Computed values

| compound | symmetry | case | method | remark | result |
|---|---|---|---|---|---|
| La21Mn8Sn7C12 | Fm-3m | (100) surface, ending in half a plane of C over La5Sn5 | DFT (r2SCAN) | - | work function Φ 3.2 eV |
| monoclinic Ga2O3 | - | silicon-vacancy pair (Si_Ga–v_O) | hybrid DFT (HSE06) | Si_Ga–v_O(+3) has rearranged away from the named sites; shallow levels aren't counted | most positive stable net charge 3 e |